Calculated properties

With r2SCAN+rVV10, calibrated, we obtain for Gd2SnSe2I4 (P-3m1) a δIS(¹¹⁹Sn) of 4.06 mm/s.
Calculations on Cu5Al (C2/m) with r²SCAN yield a ρ_calc of 8.03 g/cc, an energy relative to the most stable decomposition products of 9 meV atom⁻¹, an E_coh of 3.97 eV/atom and a total DOS at the Fermi energy of 0.30 per eV per atom.
With phonons alone in r2SCAN, at 300 K, we obtain for NiZnSb (F-43m) an electron MFP at 300 K from r²SCAN of 13.3 nm.
With a calculation of effective masses (r2SCAN on HSE06's structure, without spin-orbit coupling), we obtain for ZnInPS (P-421m) an average hole effective mass of 0.52 mₑ, an electron effective mass for density of states calculations of 0.13 mₑ, an electron effective mass in the lightest direction of 0.14 mₑ, a maximum directional electron effective mass of 0.14 mₑ, a splitting between the lowest and next conduction bands at the conduction band minimum of 1.10 eV and a density of states effective mass of holes mdh of 1.74 mₑ.
Calculations on BaCuBiSb (I4/mmm) with r²SCAN yield a ρ_calc of 7.31 g/cc, an energy relative to the most stable decomposition products of 36 meV atom⁻¹, an E_coh of 3.30 eV/atom and a total DOS at the Fermi energy of 0.53 per eV per atom.
With r²SCAN, we obtain for Na2NbSbO6 (P2_1/c) a formation enthalpy of -2.25 eV/atom.
With r2SCAN+rVV10, we obtain for WSeBr4 (P2_1) a net spin moment of 0.00 Bohr magnetons per atom.
With r²SCAN, we obtain for ZrTe2Se (P2_1/m) a r.m.s. velocity on the Fermi surface of 4.74 10⁵ m/s and an in-plane ⟨ωp⟩ (r2SCAN) of 2.57 eV.
With HSE06, we obtain for Ga2Se3 (R3m) a calculated band-gap energy of 1.68 eV. Experiment gives Ga2Se3 (β, Cc) a band gap of 1.98 eV (300 K, indirect, optical absorption).
Calculations on RbMgHF2 (P4/mmm) with r2SCAN+rVV10 yield a ρ_calc of 3.71 g/cc, an energy relative to the most stable decomposition products of 20 meV atom⁻¹ and an E_coh of 3.85 eV/atom.
With r²SCAN, we obtain for LiYPt2As2 (P6_3/mmc) a net spin moment of 0.00 Bohr magnetons per atom.
With r²SCAN, we obtain for Zr2CS MAX phase a ρ_calc of 6.06 g/cc, an energy relative to the most stable decomposition products of -55 meV atom⁻¹, an E_coh of 7.04 eV/atom and a total DOS at the Fermi energy of 0.18 per eV per atom. When it is measured, the density is 6.2 g/cm³.